Computed values

* gaseous SO2F2, name: sulfuryl fluoride: binary-encounter-Bethe (BEB) theory on G0W0 levels//ωB97X-D3(BJ) (remark: not checked against measurements) total electron-impact ionization cross section at 15 eV 0.0842 Å², total electron-impact ionization cross section at 20 eV 0.910 Å², total electron-impact ionization cross section at 30 eV 3.10 Å², total electron-impact ionization cross section at 50 eV 5.62 Å², total electron-impact ionization cross section at 70 eV 6.71 Å², total electron-impact ionization cross section at 100 eV 7.20 Å²
* gaseous SiF(OH)3, name: fluorotrihydroxysilane: binary-encounter-Bethe (BEB) theory on G0W0 levels//ωB97X-D3(BJ) (remark: not checked against measurements) total electron-impact ionization cross section at 15 eV 0.345 Å², total electron-impact ionization cross section at 20 eV 1.88 Å², total electron-impact ionization cross section at 30 eV 4.79 Å², total electron-impact ionization cross section at 50 eV 7.79 Å², total electron-impact ionization cross section at 70 eV 8.90 Å², total electron-impact ionization cross section at 100 eV 9.24 Å²
* gaseous RuF5, name: ruthenium pentafluoride: binary-encounter-Bethe (BEB) theory on G0W0 levels//ωB97X-D3(BJ) (remark: not checked against measurements) total electron-impact ionization cross section at 15 eV 0.0840 Å², total electron-impact ionization cross section at 20 eV 1.43 Å², total electron-impact ionization cross section at 30 eV 4.59 Å², total electron-impact ionization cross section at 50 eV 8.00 Å², total electron-impact ionization cross section at 70 eV 9.50 Å², total electron-impact ionization cross section at 100 eV 10.3 Å²
* gaseous CF3CHFCF3, name: 1,1,1,2,3,3,3-heptafluoropropane: binary-encounter-Bethe (BEB) theory on G0W0 levels//ωB97X-D3(BJ) (remark: not checked against measurements) total electron-impact ionization cross section at 15 eV 0.0453 Å², total electron-impact ionization cross section at 20 eV 1.17 Å², total electron-impact ionization cross section at 30 eV 4.86 Å², total electron-impact ionization cross section at 50 eV 9.40 Å², total electron-impact ionization cross section at 70 eV 11.5 Å², total electron-impact ionization cross section at 100 eV 12.5 Å²